Computed values

[HSE06+D3] In3TeSeS (P3m1), neutral Se vacancy defect (Vac_{Se}) (site 2 of 2), 36-atom cell: calculated width of the largest electronic gap close to EF = 0.853 eV, calculated HOMO-LUMO energy gap ΔEHL = 0.853 eV
[DFT-PBEsol] (100) Al4Ga2La surface (Cmmm), 10.6 Å film: workfunction = 4.0 eV
[WC] BaMo2F8 (Immm), (010) surface, 12.5 Å film (remark: not the ground state): net magnetic moment μ = 0.5 μ_B/atom
[DFT-r2SCAN] ZnHgMg2Te4 (P-4m2), Ga substituting for Zn (Ga_{Zn}), 1 in 4 (remark: doubtful): ΔE_sub = 0.9 eV